Simulation summary

Ir(C2H4)Cp adsorbed on Al/Ir-terminated IrAl(110)
functional: rev-vdW-DF2
d(Ir_ads–Al_surf), shortest: 2.41 Å
nearest-neighbour distance from adsorbate Ir to surface Ir: 2.77 Å
d(C_ads–Ir_surf), shortest: 2.22 Å
d(C_ads–Al_surf), shortest: 2.41 Å
longest intra-adsorbate Ir-C bond length: 2.20 Å
length of the longest C-C bond within the adsorbed species: 1.52 Å